Calculated properties

Crystal & Method & n-type Fermi-level limit below EC [eV] & p-type doping limit relative to the valence band maximum [eV] \\
\hline
galena (PbS) & the study of doping limits (r2SCAN+rVV10, against HSE06's band edges) & -0.24 & -0.63 \\